DFT results

[ωB97M(2)//PBE0-D3(BJ)] the gas-phase reaction ZnMe(OiPr) → ZnMe(OH) + propene (remark: not checked against measurements): one-step enthalpy of the transition state relative to the reactants at 298 K = 255.3 kJ mol⁻¹
[r2SCAN on r2SCAN+rVV10 geometries] amorphous hydrogenated silicon with 10 at.% hydrogen content (simulated as H₁₂Si₁₀₈), reaction Si-H + H2 → Si-H + H2 of one molecule with one Si-H bond, for a typical Si–H bond of 1.5 Å, d(Si–H) = 1.50 Å and d(Si–Si) = 2.38, 2.39, 2.41 Å at the attacked Si, departing H coordinated to 1 Si (remark: barely checked against measurements; a learned potential made the glass; other bonds change too; probably about 0.2 eV too low, to judge by coupled cluster on molecules): Ea (from the molecule's lowest state next to the bond) = 2.35 eV
[rev-vdW-DF2] COD overlayer on Ir(111), 1.03 nm² cell, cod: 1,5-cyclooctadiene (remark: at best metastable in rev-vdW-DF2; a forced packing, past saturation): work function at a coverage of 4.8 per nm² = 4.05 eV, average Bader charge per adsorbate at a coverage of 4.8 nm⁻² = -0.18 e
[ωB97M-V//ωB97X-D3(BJ)] gaseous CdS, name: cadmium monosulfide (remark: not checked against measurements): ionization energy without geometry relaxation = 8.12 eV, adiabatic ionization energy (AIE) = 8.06 eV, vertical first electron affinity = 2.31 eV, adiabatic EA = 2.37 eV, vertical detachment energy of the anion = 2.39 eV
[harmonic transition-state theory on rev-vdW-DF2] SiHBr₂* dissociation to SiBr₂* + H* over the hexagonal MoSi₂(10-11) surface with Si termination (remark: this method missed its lab check on barriers; the surface itself rearranges; no saddle, as the path falls straight to the products): base-10 logarithm of the forward reaction rate constant in s⁻¹ at 200 °C = 12.6, base-10 logarithm of the forward reaction rate constant in s⁻¹ at 300 °C = 12.5, base-10 logarithm of the forward reaction rate constant in s⁻¹ at 400 °C = 12.5
[HSE06] Ga1 La1 Mg1 (space group P-62m), crystal structure from r2SCAN (remark: its Fermi surface is small, so slight doping could change this greatly): average Fermi velocity = 3.62 ×10⁵ m/s
[r2SCAN] ZrO₂ in the tetragonal P42/nmc phase with 18.8% tin substitution on the cation sublattice, fully relaxed Zr₂₆Sn₆O₆₄ supercell, one special quasi-random structure (remark: the same calculation in r2SCAN+rVV10 missed its lab check): relative energy with respect to the ferroelectric Pca2_1 phase = 21.8 meV per formula unit
[HISS] oxygen vacancy in amorphous mixed In–Ga oxide, metal ratio In:Ga = 1:1, structure 1, 180 atoms per cell, EF = EC, μ = ½E(O₂) (remark: a learned potential made the glass; not checked against measurements): E_form (q = 0, most stable site) = 2.38 eV